First-principles data

We ran DFT (PBEsol) on ordered Sc0.5Al0.5N (space group #160) and found that its density is 3.359 g/cc, its mean nearest-neighbour distance is 1.948 Å, its unit-cell edge length a is 3.250 Å, its lattice parameter c is 16.20 Å and its average nearest-neighbor distance at the 4-coordinate Sc site is 2.058 Å.

We ran PBE+U on NaCoVO4 (space group #63) and found that its net magnetization is 0.00 μ_B/atom.

When CoCu (space group P4/nmm) is calculated with DFT (PBE), the net magnetization is 0.74 μ_B/atom.

When an ultrathin sheet of SnO (-3% uniaxial strain along a shortest lattice vector) is calculated with MS2, the EA is 2.58 eV.

When MoVS4 (space group #187) (+3% biaxial strain in the (0001) plane, other dimensions held) is calculated with rev-vdW-DF2, the density of states N(E) averaged over approximately E_F ± 0.2 eV is 0.320 states/eV per atom, the electron spin polarization in an energy window around E_F is -50.87 %, the largest atomic spin magnetic moment is 0.737 μB, the strain-induced change in total energy is 22.89 meV per atom and the mean in-plane stress (negative in compression) is 6.805 GPa.

When cubic SrCl2 (+2% biaxial strain in the (001) plane) is calculated with DFT (PBE), the calculated lowest direct bandgap is 5.269 eV. Experimentally, unstrained SrCl2 (Fm-3m) has a band gap of 7.5 eV.

We ran DFT (PBE) on HfVO4 (space group Pmc21) (remark: doubtful: it includes the strain energy of another functional's geometry) and found that its ΔE_f is -2.86 eV/atom.

We ran DFT (LDA) on NbSi7C8 (space group #156) and found that its density is 3.761 g/cc, its mean nearest-neighbour distance is 1.892 Å, its unit-cell edge length a is 3.089 Å, its lattice parameter c is 20.61 Å and its average nearest-neighbor distance at the 4-coordinate Nb site is 2.055 Å.

We ran GW (G0W0 from PBE) on Ga3P2As (space group #156) (+0.8% biaxial strain in the (0001) plane) and found that its calculated lowest direct bandgap is 1.715 eV.

We ran PET-OMat-S (machine-learned potential) on TaNbCN (space group #25) and found that its volume is 11.3 Å³ per atom.

We ran DFT (PBE) on BaTi2Sb2S (space group #123) and found that its density of states N(E) averaged over approximately E_F ± 0.2 eV is 0.872 states/eV per atom, its electron spin polarization in an energy window around E_F is 24.66 % and its largest atomic spin magnetic moment is 0.524 μB.

When a sheet of Ge3S2Se4 is calculated with DFT (PBEsol), the mean nearest-neighbour distance is 2.474 Å, the thickness between the outermost atoms is 3.027 Å, the unit-cell edge length a is 6.084 Å and the average nearest-neighbor distance at the 6-coordinate Ge site is 2.502 Å.